| Formula | Symmetry | Functional | net spin moment [μB/atom] |
|---|---|---|---|
| PdCuC | P-1 | r²SCAN | 0.00 |